Computed values

crystal  symmetry  system  theory  result
ScSnSbS5  P21/m, No. 11  -  r2SCAN+rVV10  theoretical least direct gap 0.97 eV
Zr2Cr3Si5  C2/c  no spin  r2SCAN  volume 14.3 Å³ per atom